{"formula": "CsRbAgSb", "sg": "Ama2", "xc": "DFT (PBEsol)", "polycrystalline transverse sound velocity [km s⁻¹]": 1.153, "elastic Debye temperature θD [K]": 114.0}
{"formula": "MoAu8", "sg": "I4/mmm", "xc": "DFT (PBEsol)", "polycrystalline transverse sound velocity [km s⁻¹]": 1.072, "elastic Debye temperature θD [K]": 141.5}